DFT results

Zr3C2 (R-3c), Hf substituting for Zr, 16.7% Hf | RPBE | density of states within about 0.4 eV of the Fermi level: 0.581 states/eV per atom
ZrMoS4 (P-6m2) | LDA | density of states within about 0.4 eV of the Fermi level: 0.198 states/eV per atom
YTaW4 (No. 216), substitutional Nb on the Ta site, substituted fraction x = 1/4 | revTPSS | density of states within about 0.4 eV of the Fermi level: 0.474 states/eV per atom
LaYB4C4 (No. 83) | PBEsol | density of states within about 0.4 eV of the Fermi level: 0.186 states/eV per atom | shear modulus (Hill average): 121.8 GPa | Young's modulus (Hill average): 297.4 GPa | highest zone-centre vibration of the computed cell: 1323 cm⁻¹ | energy of mixing from YB2C2 and LaB2C2 in the P4/mbm structure: 17.11 meV/atom | Poisson's ratio (Hill average): 0.221
Mo6InAs (No. 200), neutral O in an interstitial position, calculated in a cell of 32 atoms | r2SCAN | density of states within about 0.4 eV of the Fermi level: 0.539 states/eV per atom
MnP-type NiSi (Pnma), Ge substituting for Si, 1 in 16 | r2SCAN+rVV10 | density of states within about 0.4 eV of the Fermi level: 0.251 states/eV per atom
CoAgCu2 (No. 156) | WC | density of states within about 0.4 eV of the Fermi level: 0.718 states/eV per atom | spin polarisation near the Fermi level: -56.48 % | largest spin moment on one atom: 1.716 μB
TiAs (No. 194), substitutional Ge on the As site (site 1 of 2), substituted fraction x = 1/16 | LAK | density of states within about 0.4 eV of the Fermi level: 0.528 states/eV per atom